Simulation summary

ScY4Se7 (Cm), neutral antisite Sc on the Y sublattice (Sc_Y) (site 3 of 4), 36-atom cell by r²SCAN → density of electronic states g(E) within roughly 0.4 eV on either side of the Fermi level 0.247 states/eV per atom
Rh2Sr2GeSi (P4mm), neutral Rh vacancy (V_Rh), 24-atom cell by HSE → density of electronic states g(E) within roughly 0.4 eV on either side of the Fermi level 0.484 states/eV per atom
Ga2Ba5Sb (Fmmm), neutral Sb vacancy (V_Sb), 32-atom cell by r2SCAN+SOC → density of electronic states g(E) within roughly 0.4 eV on either side of the Fermi level 0.918 states/eV per atom
Au5InGe (P4/mmm), neutral B interstitial, 28-atom cell by r²SCAN → density of electronic states g(E) within roughly 0.4 eV on either side of the Fermi level 0.305 states/eV per atom
CuBaSi (P-6m2), Pd atom occupying a Cu lattice site (Pd_Cu), 1 in 12 by LDA → density of electronic states g(E) within roughly 0.4 eV on either side of the Fermi level 0.740 states/eV per atom
Ca2In (Pnma) by r²SCAN → density of electronic states g(E) within roughly 0.4 eV on either side of the Fermi level 0.715 states/eV per atom
Ta2TiPt2Se10 (P1) by OFR2 → density of electronic states g(E) within roughly 0.4 eV on either side of the Fermi level 0.343 states/eV per atom
AgV2Zr3 (P4/mmm) by r2SCAN-L → density of electronic states g(E) within roughly 0.4 eV on either side of the Fermi level 1.391 states/eV per atom
Ni4Pd3Ge4 (Imm2), Si atom occupying a Ge lattice site (Si_Ge) (9-fold site), 1 in 12 by HSE → density of electronic states g(E) within roughly 0.4 eV on either side of the Fermi level 0.271 states/eV per atom
Ru6CoAg (P4/mmm), neutral Co vacancy, 32-atom cell by r²SCAN → density of electronic states g(E) within roughly 0.4 eV on either side of the Fermi level 1.383 states/eV per atom
ZrScBa2O6 (Fm-3m), neutral Ba self-interstitial (Ba_i), 30-atom cell by SOGGA → density of electronic states g(E) within roughly 0.4 eV on either side of the Fermi level 0.580 states/eV per atom
ZrNb2VN4 (Pmm2), Sb substituting for Nb (site 1 of 2), 25% Sb by SCAN+rVV10 → density of electronic states g(E) within roughly 0.4 eV on either side of the Fermi level 0.333 states/eV per atom
Zr3C2O (C2/m), F atom occupying an O lattice site (F_O), 1 in 6 by LDA → density of electronic states g(E) within roughly 0.4 eV on either side of the Fermi level 0.275 states/eV per atom
ReMo3Se8 (Imm2) by LDA → density of electronic states g(E) within roughly 0.4 eV on either side of the Fermi level 0.244 states/eV per atom
AlGaPt2Sr2 (C2/c), neutral Al self-interstitial (Al_i), 24-atom cell by HSE → density of electronic states g(E) within roughly 0.4 eV on either side of the Fermi level 0.449 states/eV per atom
IrCaP (P213), Co atom occupying an Ir lattice site (Co_Ir), 1 in 8 by N12 → density of electronic states g(E) within roughly 0.4 eV on either side of the Fermi level 0.299 states/eV per atom
W2TaTi (F-43m) by HSE → density of electronic states g(E) within roughly 0.4 eV on either side of the Fermi level 0.876 states/eV per atom
CuAu4 (C2/m), neutral antisite Au on the Cu sublattice (Au_Cu), 30-atom cell by r²SCAN → density of electronic states g(E) within roughly 0.4 eV on either side of the Fermi level 0.271 states/eV per atom
GaPdBa (P63/mmc) by r2SCAN-L → density of electronic states g(E) within roughly 0.4 eV on either side of the Fermi level 0.820 states/eV per atom
PtCuSb (F-43m), neutral Cu vacancy (V_Cu), 24-atom cell by r²SCAN → density of electronic states g(E) within roughly 0.4 eV on either side of the Fermi level 0.477 states/eV per atom
Al3Zr2Sc (Imma) by r²SCAN → density of electronic states g(E) within roughly 0.4 eV on either side of the Fermi level 0.702 states/eV per atom
Ru5Rh (R32), neutral C interstitial, 24-atom cell by HSE12s → density of electronic states g(E) within roughly 0.4 eV on either side of the Fermi level 0.710 states/eV per atom
TiVSn2S8 (C2/m), neutral Sn interstitial, 24-atom cell by HSE → density of electronic states g(E) within roughly 0.4 eV on either side of the Fermi level 0.076 states/eV per atom, spin polarisation in the vicinity of the Fermi level -12.96 %, total spin magnetic moment of the cell 3.999 μ_B, maximum atom-resolved spin moment 1.764 μ_B
Al3Pt4Y2Ge (P-4m2), neutral Y vacancy (V_Y), 30-atom cell by HSE → density of electronic states g(E) within roughly 0.4 eV on either side of the Fermi level 0.358 states/eV per atom
Zn5Au7La (C2), neutral O at an interstitial site (O_i), 26-atom cell by GGA-PBEsol → density of electronic states g(E) within roughly 0.4 eV on either side of the Fermi level 0.323 states/eV per atom
AlIn5N2As4 (P3m1), neutral H at an interstitial site (H_i), 36-atom cell by HSE12s → density of electronic states g(E) within roughly 0.4 eV on either side of the Fermi level 0.079 states/eV per atom
AlFe3Y2 (R-3m), Hf atom occupying an Y lattice site (Hf_Y), 1 in 8 by LDA → density of electronic states g(E) within roughly 0.4 eV on either side of the Fermi level 1.016 states/eV per atom, spin polarisation in the vicinity of the Fermi level -12.47 %, total spin magnetic moment of the cell 13.49 μ_B, maximum atom-resolved spin moment 1.396 μ_B
TaMo3Se8 (Pm), As substituting for Se (site 7 of 8), 6.25% As by r²SCAN (remark: doubtful: the average over energy may be far from the value at the Fermi level itself, and can even change the other way) → density of electronic states g(E) within roughly 0.4 eV on either side of the Fermi level 0.340 states/eV per atom
Pd2TiSc (P4/mmm), neutral antisite Ti on the Sc sublattice (Ti_Sc), 32-atom cell by HSE → density of electronic states g(E) within roughly 0.4 eV on either side of the Fermi level 0.728 states/eV per atom
FeNb3Zr2 (R-3m) by HSE → density of electronic states g(E) within roughly 0.4 eV on either side of the Fermi level 0.625 states/eV per atom
Al3Ni (Pnma) by HSE → density of electronic states g(E) within roughly 0.4 eV on either side of the Fermi level 0.230 states/eV per atom
CoAl6Ge2 (P31m), neutral Al-on-Ge antisite, 27-atom cell by HSE → density of electronic states g(E) within roughly 0.4 eV on either side of the Fermi level 0.195 states/eV per atom